{"compound": "amorphous indium gallium zinc oxide with an atomic ratio of In:Ga:Zn = 1:1:2", "system": "Zn atom (bonded to 4 O; 3.14 Å from the defect) at an O vacancy (charge +2; the missing O was bonded to 1 Ga and 2 Zn; nearest metals Zn at 2.4 Å, Zn at 2.5 Å, Ga at 3.0 Å, Zn at 3.1 Å and Ga at 3.3 Å)", "method": "LAK on r2SCAN geometries", "remark": "such values missed their lab check; a learned potential made the glass", "⁶⁷Zn quadrupolar coupling constant C_Q [MHz]": 21.1}
{"compound": "non-crystalline In-Zn oxide of metal composition In:Zn = 1:5", "system": "Zn atom (bonded to 4 O at 1.94 to 2.07 Å), defect-free, quenched sample 5", "method": "HSE06 on r2SCAN geometries", "remark": "such values missed their lab check; a learned potential made the glass", "⁶⁷Zn quadrupolar coupling constant C_Q [MHz]": 15.1}
{"compound": "amorphous indium gallium zinc oxide with an atomic ratio of In:Ga:Zn = 2:1:3", "system": "Zn atom (bonded to 5 O; to 4 O without the defect; 2.65 Å from the defect) at interstitial H (charge -1; as a hydroxyl; nearest metals In at 2.3 Å, In at 2.5 Å, Zn at 2.5 Å, Zn at 2.6 Å and Zn at 2.7 Å)", "method": "HSE06 on r2SCAN geometries", "remark": "such values missed their lab check; a learned potential made the glass; metals trap two of the electrons, and in HSE06 such forms are almost never as stable as charge +1", "⁶⁷Zn quadrupolar coupling constant C_Q [MHz]": 14.7}
{"compound": "non-crystalline Ga-Zn oxide of metal composition Ga:Zn = 1:5", "system": "Zn atom (bonded to 4 O at 1.96 to 2.04 Å) (the higher in coupling of 2 such), defect-free, quenched sample 5", "method": "HSE06 on r2SCAN geometries", "remark": "such values missed their lab check; a learned potential made the glass", "⁶⁷Zn quadrupolar coupling constant C_Q [MHz]": 42.5}
{"compound": "amorphous In-Ga-Zn oxide (In:Ga:Zn = 3:2:1)", "system": "Zn atom (bonded to 5 O; 3.45 Å from the defect) at interstitial H (charge -1; as H on metal; nearest metals Ga at 1.7 Å, Ga at 1.9 Å, Ga at 2.8 Å, Ga at 2.9 Å and In at 3.3 Å)", "method": "HSE06 on r2SCAN geometries", "remark": "such values missed their lab check; a learned potential made the glass; usually not the lowest form at this charge; the sign means little, as η is near 1", "⁶⁷Zn quadrupolar coupling constant C_Q [MHz]": -11.7}
{"compound": "non-crystalline In-Zn oxide of metal composition In:Zn = 1:3", "system": "Zn atom (bonded to 4 O; 2.79 Å from the defect) at interstitial H (charge +1; as a hydroxyl; nearest metals Zn at 2.2 Å, Zn at 2.5 Å, In at 2.7 Å, In at 2.8 Å and Zn at 2.8 Å)", "method": "LAK on r2SCAN geometries", "remark": "such values missed their lab check; a learned potential made the glass", "⁶⁷Zn quadrupolar coupling constant C_Q [MHz]": -16.4}
{"compound": "amorphous indium gallium zinc oxide with an atomic ratio of In:Ga:Zn = 2:3:1", "system": "Zn atom (bonded to 4 O; 2.46 Å from the defect) at interstitial H (charge +1; as a hydroxyl; nearest metals Zn at 2.5 Å, Ga at 2.6 Å, In at 2.6 Å, In at 2.7 Å and In at 2.7 Å)", "method": "HSE06 on r2SCAN geometries", "remark": "such values missed their lab check; a learned potential made the glass", "⁶⁷Zn quadrupolar coupling constant C_Q [MHz]": 24.8}
{"compound": "amorphous Ga-Zn oxide (Ga:Zn = 1:2)", "system": "Zn atom (bonded to 4 O; 2.49 Å from the defect) at an O vacancy (charge +2; the missing O was bonded to 1 Ga and 3 Zn; nearest metals Zn at 2.1 Å, Ga at 2.3 Å, Zn at 2.5 Å, Zn at 2.7 Å and Zn at 2.9 Å)", "method": "r2SCAN meta-GGA", "remark": "such values missed their lab check; a learned potential made the glass; includes a lasting rearrangement of the glass", "⁶⁷Zn quadrupolar coupling constant C_Q [MHz]": 14.9, "quadrupole asymmetry parameter η": 0.62}
{"compound": "amorphous In-Zn oxide (In:Zn = 1:2)", "system": "Zn atom (bonded to 4 O at 1.96 to 2.04 Å) (the lower in coupling of 2 such), defect-free, quenched sample 4", "method": "r2SCAN meta-GGA", "remark": "such values missed their lab check; a learned potential made the glass", "⁶⁷Zn quadrupolar coupling constant C_Q [MHz]": 14.8, "quadrupole asymmetry parameter η": 0.70}
{"compound": "non-crystalline In-Zn oxide of metal composition In:Zn = 1:1", "system": "Zn atom (bonded to 4 O; 3.65 Å from the defect) at an O vacancy holding one H (charge +1; as H on metal; the missing O was bonded to 1 In and 2 Zn; nearest metals Zn at 1.8 Å, In at 2.1 Å, Zn at 2.4 Å, Zn at 3.4 Å and Zn at 3.5 Å)", "method": "r2SCAN meta-GGA", "remark": "such values missed their lab check; a learned potential made the glass; the structure isn't a minimum in HSE06", "⁶⁷Zn quadrupolar coupling constant C_Q [MHz]": -25.9, "quadrupole asymmetry parameter η": 0.48}
{"compound": "amorphous indium gallium zinc oxide with an atomic ratio of In:Ga:Zn = 3:1:1", "system": "Zn atom (bonded to 4 O; 3.93 Å from the defect) at an O vacancy (charge 0; the missing O was bonded to 2 In and 2 Zn; nearest metals Zn at 1.6 Å, Zn at 1.8 Å, In at 1.8 Å, In at 2.5 Å and Zn at 3.7 Å)", "method": "r2SCAN meta-GGA", "remark": "such values missed their lab check; a learned potential made the glass", "⁶⁷Zn quadrupolar coupling constant C_Q [MHz]": 18.4, "quadrupole asymmetry parameter η": 0.56}
{"compound": "amorphous Ga-Zn oxide (Ga:Zn = 1:1)", "system": "Zn atom (bonded to 4 O at 1.86 to 2.12 Å), defect-free, quenched sample 4", "method": "HSE06 on r2SCAN geometries", "remark": "such values missed their lab check; a learned potential made the glass", "⁶⁷Zn quadrupolar coupling constant C_Q [MHz]": -29.2}
{"compound": "non-crystalline In-Zn oxide of metal composition In:Zn = 5:1", "system": "Zn atom (neighbours O at 1.95, 2.00 and 2.07 Å; H at 1.65 Å; nearest metal In at 3.10 Å; 1.65 Å from the defect) at an O vacancy holding two H (charge 0; as two H on metals; the missing O was bonded to 2 In and 1 Zn; nearest metals Zn at 2.0 Å, In at 2.2 Å, In at 2.5 Å, Zn at 2.7 Å and In at 3.5 Å)", "method": "LAK on r2SCAN geometries", "remark": "such values missed their lab check; a learned potential made the glass; includes a lasting rearrangement of the glass", "⁶⁷Zn quadrupolar coupling constant C_Q [MHz]": 13.2, "quadrupole asymmetry parameter η": 0.40}
{"compound": "amorphous indium gallium zinc oxide with an atomic ratio of In:Ga:Zn = 3:1:2", "system": "Zn atom (bonded to 4 O; 1.83 Å from the defect) at an O vacancy (charge +2; the missing O was bonded to 1 In, 1 Ga and 1 Zn; nearest metals Zn at 1.8 Å, Ga at 2.0 Å, In at 2.6 Å, In at 3.3 Å and In at 3.4 Å)", "method": "r2SCAN meta-GGA", "remark": "such values missed their lab check; a learned potential made the glass; the structure isn't a minimum in HSE06", "⁶⁷Zn quadrupolar coupling constant C_Q [MHz]": 13.9, "quadrupole asymmetry parameter η": 0.35}
{"compound": "amorphous indium gallium zinc oxide with an atomic ratio of In:Ga:Zn = 1:3:6", "system": "Zn atom (bonded to 4 O; 2.62 Å from the defect) at interstitial H (charge +1; as a hydroxyl; nearest metals Ga at 2.4 Å, Zn at 2.6 Å, Zn at 2.6 Å, Ga at 2.8 Å and Zn at 3.1 Å)", "method": "HSE06 on r2SCAN geometries", "remark": "such values missed their lab check; a learned potential made the glass", "⁶⁷Zn quadrupolar coupling constant C_Q [MHz]": 16.7}
{"compound": "amorphous In-Ga-Zn oxide (In:Ga:Zn = 1:2:1)", "system": "Zn atom (with a share of the trapped electrons; neighbours O at 1.91, 2.16 and 2.23 Å; nearest metal Ga at 2.35 Å; 2.37 Å from the defect) at interstitial H (charge -1; as a hydroxyl; nearest metals Ga at 2.2 Å, Zn at 2.4 Å, Zn at 2.5 Å, Ga at 2.5 Å and Zn at 2.6 Å)", "method": "r2SCAN meta-GGA", "remark": "such values missed their lab check; a learned potential made the glass; metals trap two of the electrons, and in HSE06 such forms are almost never as stable as charge +1; includes a lasting rearrangement of the glass", "⁶⁷Zn quadrupolar coupling constant C_Q [MHz]": -35.2, "quadrupole asymmetry parameter η": 0.36}
{"compound": "non-crystalline Ga-Zn oxide of metal composition Ga:Zn = 2:1", "system": "Zn atom (bonded to 5 O; to 4 O without the defect; 3.20 Å from the defect) at interstitial H (charge -1; as H on metal; nearest metals Ga at 1.6 Å, Ga at 2.7 Å, Zn at 2.8 Å, Zn at 3.0 Å and Ga at 3.0 Å)", "method": "HSE06 on r2SCAN geometries", "remark": "such values missed their lab check; a learned potential made the glass; usually not the lowest form at this charge; includes a lasting rearrangement of the glass; the sign means little, as η is near 1", "⁶⁷Zn quadrupolar coupling constant C_Q [MHz]": 9.6}
{"compound": "amorphous In-Zn oxide (In:Zn = 2:1)", "system": "Zn atom (bonded to 4 O at 1.88 to 1.99 Å), defect-free, quenched sample 7", "method": "HSE06 on r2SCAN geometries", "remark": "such values missed their lab check; a learned potential made the glass", "⁶⁷Zn quadrupolar coupling constant C_Q [MHz]": -22.9}
{"compound": "amorphous indium gallium zinc oxide with an atomic ratio of In:Ga:Zn = 1:4:1", "system": "Zn atom (bonded to 4 O; 3.45 Å from the defect) at an O vacancy (charge 0; the missing O was bonded to 1 In, 1 Ga and 1 Zn; nearest metals In at 2.3 Å, Zn at 2.3 Å, Ga at 2.6 Å, Ga at 2.6 Å and Zn at 3.2 Å)", "method": "HSE06 on r2SCAN geometries", "remark": "such values missed their lab check; a learned potential made the glass; it may ionize in a larger cell; includes a lasting rearrangement of the glass", "⁶⁷Zn quadrupolar coupling constant C_Q [MHz]": -5.4}
{"compound": "amorphous indium gallium zinc oxide with an atomic ratio of In:Ga:Zn = 1:3:2", "system": "Zn atom (bonded to 4 O and 1 H; to 4 O without the defect; 1.97 Å from the defect) at an O vacancy holding one H (charge +1; as H on metal; the missing O was bonded to 2 Ga and 1 Zn; nearest metals Ga at 1.8 Å, Zn at 2.0 Å, Ga at 2.8 Å, Zn at 3.3 Å and Ga at 3.5 Å)", "method": "HSE06 on r2SCAN geometries", "remark": "such values missed their lab check; a learned potential made the glass; includes a lasting rearrangement of the glass; the sign means little, as η is near 1", "⁶⁷Zn quadrupolar coupling constant C_Q [MHz]": -27.4}